Crystal & Symmetry & System & Functional & Remark & Surface energy σ [J m⁻²] \\
\hline
Co1 Hf1 Ru1 Sc1 & F-43m & (110) surface plane, film thickness 4.4 Å & r2SCAN+rVV10 & - & 2.31 \\
AcOH & F-43m & (110) surface, 8.3 Å film & SCAN & doubtful: it includes the strain energy of another functional's geometry & 0.77 \\
Cl2 I1 Na1 & P6_3/mmc & (10-10) surface plane, film thickness 11.4 Å & HSE06 & - & 0.07 \\
Mo1 W1 & Fd-3m & (111) surface plane, film thickness 10.9 Å & PET-MAD-S 1.6 (machine-learned potential) & - & 3.69 \\